DFT results

aqueous Si-O bond rupture in the Si(OSiH3)2(NH2)-OSiH3 cluster model of Si oxynitride with HF as the etching species, 3 added explicit waters, c(etchant) = 1 mol/L, associative path instead of the lowest path located | ωB97M-V/C-PCM//B3LYP-D4 (remark: this method missed its lab check; the vibrations don't confirm a saddle) | free energy of activation ΔG_act (25 °C, max. rise from reactants or any prior minimum) 40.6 kJ mol⁻¹
the aqueous cleavage of the Si-Si bond of Si(SiH3)2(OH)-SiH3 (a cluster model of silicon) by HF2⁻, 3 further explicit waters, etchant at 1 mol/L, associative path | ωB97M-V/C-PCM//B3LYP-D4 (remark: this method missed its lab check; rough, as its top isn't a saddle) | free energy of activation ΔG_act (25 °C, max. rise from reactants or any prior minimum) 73.1 kJ mol⁻¹ | log10 k (Eyring, per bond, k in s⁻¹, 25 °C, 1 M etchant) 0.0
aqueous cleavage of the Ge-H bond of GeH(GeH3)2-H (a cluster model of germanium) by water (helped by ethylenediamine), 3 additional explicit H₂O, etchant at 1 mol L⁻¹, associative reaction path | LC-ωPBE-D3(BJ)/SMD//B3LYP-D4 (remark: this method missed its lab check; rough, as its top isn't a saddle; ωB97M-V's barriers for Ge and SiGe are far above those from measured etch rates) | free energy of activation ΔG_act (25 °C, max. rise from reactants or any prior minimum) 151.0 kJ mol⁻¹ | log10 k (Eyring, per bond, k in s⁻¹, 25 °C, 1 M etchant) -13.7
rupture of the Si–O linkage of Si(OH)F2-OSiH3 (a molecular model of SiO2) in water on attack by HO2⁻ (whose O–O linkage stays intact), 3 added explicit waters, c(etchant) = 1 mol/L, associative path instead of the lowest path located | r2SCAN-D4/SMD//B3LYP-D4 (remark: this method missed its lab check) | free energy of activation ΔG_act (25 °C, max. rise from reactants or any prior minimum) 70.9 kJ mol⁻¹